Computed values

## hydroxylated hexagonal La2O3(0001), with 10.0 OH per nm², etch step HF(g) → F (on 1 La) + H (on 1 OH), with the surface's La-O parted (HF splitting its H-F bond, starting over La and O), 1.20 nm² surface cell
HSE06-D3(BJ)//r2SCAN+rVV10 results
remark: the surface has many forms, and lower ones may exist; the surface is metastable, as it has a lower form
theoretical gap of the thin slab with its surface states (before the step): 4.35 eV
highest occupied level of the slab (before the step, relative to vacuum): -5.24 eV
lowest unoccupied level of the slab (before the step, relative to vacuum): -0.89 eV
theoretical gap of the thin slab with its surface states (with the products adsorbed): 4.66 eV

## (110) surface of silicon with every outermost atom terminated by a single fluorine atom, etch step Cl2(g) → Cl (on a further Si and its neighbour Si) + Cl (on the site's own Si), with the surface's Si-Si parted (the first reaction of Cl2 near the Si-Si chain bond of (*Si)(*SiF)2SiF), 1.25 nm² surface cell
HSE06-D3(BJ)//r2SCAN+rVV10 results
remark: its k-points omit Γ, so the gap may be too wide
theoretical gap of the thin slab with its surface states (before the step): 2.43 eV
highest occupied level of the slab (before the step, relative to vacuum): -7.36 eV
lowest unoccupied level of the slab (before the step, relative to vacuum): -4.93 eV
theoretical gap of the thin slab with its surface states (at the transition state): 1.60 eV
theoretical gap of the thin slab with its surface states (with the products adsorbed): 2.24 eV